Computed values

Task: estimate the transition-state theory on ωB97M-V//PBE0-D3(BJ) result for the gas-phase reaction TiBr4 + HF → TiFBr3 + HBr (remark: not checked against measurements; the barrier from the reactants' complex may be much higher).
Answer: lg(k′/s⁻¹) at 200 °C and 100 Pa coreactant partial pressure, pseudo-first-order -0.5, lg(k′/s⁻¹) at 300 °C and 100 Pa coreactant partial pressure, pseudo-first-order 0.3 and lg(k′/s⁻¹) at 400 °C and 100 Pa coreactant partial pressure, pseudo-first-order 0.8

Q: What does transition-state theory on ωB97M(2)//PBE0-D3(BJ) give for the gas-phase reaction ZnCp2 + H2O → ZnCp(OH) + CpH (remark: not checked against measurements; the barrier from the reactants' complex may be much higher)?
A: The lg(k′/s⁻¹) at 200 °C and 100 Pa coreactant partial pressure, pseudo-first-order is -1.6, the lg(k′/s⁻¹) at 300 °C and 100 Pa coreactant partial pressure, pseudo-first-order is -1.0 and the lg(k′/s⁻¹) at 400 °C and 100 Pa coreactant partial pressure, pseudo-first-order is -0.5.

Q: What does transition-state theory on ωB97M-V//PBE0-D3(BJ) give for the gas-phase reaction BaCp2 + H2O → BaCp(OH) + CpH (remark: not checked against measurements; the saddle lies below the separated products; the barrier from the reactants' complex may be much higher)?
A: The lg(k′/s⁻¹) at 200 °C and 100 Pa coreactant partial pressure, pseudo-first-order is -0.5, the lg(k′/s⁻¹) at 300 °C and 100 Pa coreactant partial pressure, pseudo-first-order is 0.0 and the lg(k′/s⁻¹) at 400 °C and 100 Pa coreactant partial pressure, pseudo-first-order is 0.4.

Task: estimate the transition-state theory on ωB97M-V//PBE0-D3(BJ) result for the gas-phase reaction TiF4 + H2O → TiF3(OH) + HF (remark: not checked against measurements; the saddle lies below the separated products; the barrier from the reactants' complex may be much higher).
Answer: lg(k′/s⁻¹) at 200 °C and 100 Pa coreactant partial pressure, pseudo-first-order -0.7, lg(k′/s⁻¹) at 300 °C and 100 Pa coreactant partial pressure, pseudo-first-order 0.0 and lg(k′/s⁻¹) at 400 °C and 100 Pa coreactant partial pressure, pseudo-first-order 0.5

Task: estimate the transition-state theory on CCSD(T)//PBE0-D3(BJ) result for the gas-phase reaction Mo(MeCp)(CO)2(NO) + H2 → MoH(CO)2(NO) + MeCpH (remark: not checked against measurements; the saddle lies below the separated products; oxidative addition wasn't searched).
Answer: lg(k′/s⁻¹) at 200 °C and 100 Pa coreactant partial pressure, pseudo-first-order -24.7, lg(k′/s⁻¹) at 300 °C and 100 Pa coreactant partial pressure, pseudo-first-order -18.5 and lg(k′/s⁻¹) at 400 °C and 100 Pa coreactant partial pressure, pseudo-first-order -14.8

Task: estimate the transition-state theory on ωB97M-V//PBE0-D3(BJ) result for the gas-phase reaction Ta(NEt2)5 + HF → TaF(NEt2)4 + HNEt2 (remark: not checked against measurements; the barrier from the reactants' complex may be much higher).
Answer: lg(k′/s⁻¹) at 200 °C and 100 Pa coreactant partial pressure, pseudo-first-order 1.6, lg(k′/s⁻¹) at 300 °C and 100 Pa coreactant partial pressure, pseudo-first-order 1.7 and lg(k′/s⁻¹) at 400 °C and 100 Pa coreactant partial pressure, pseudo-first-order 1.8

Q: What does transition-state theory on ωB97M-V//PBE0-D3(BJ) give for the gas-phase reaction Hf(OiPr)4 + H2O → Hf(OH)(OiPr)3 + iPrOH (remark: not checked against measurements; the saddle lies below the separated products; the reactants first form a complex; the barrier from the reactants' complex may be much higher)?
A: The lg(k′/s⁻¹) at 200 °C and 100 Pa coreactant partial pressure, pseudo-first-order is 1.8, the lg(k′/s⁻¹) at 300 °C and 100 Pa coreactant partial pressure, pseudo-first-order is 1.5 and the lg(k′/s⁻¹) at 400 °C and 100 Pa coreactant partial pressure, pseudo-first-order is 1.4.

Q: What does transition-state theory on PBE0-D3(BJ) give for the gas-phase reaction SiHMe(OEt)2 + HF → SiHMeF(OEt) + EtOH (remark: not checked against measurements; the barrier from the reactants' complex may be much higher)?
A: The lg(k′/s⁻¹) at 200 °C and 100 Pa coreactant partial pressure, pseudo-first-order is -2.9, the lg(k′/s⁻¹) at 300 °C and 100 Pa coreactant partial pressure, pseudo-first-order is -2.0 and the lg(k′/s⁻¹) at 400 °C and 100 Pa coreactant partial pressure, pseudo-first-order is -1.4.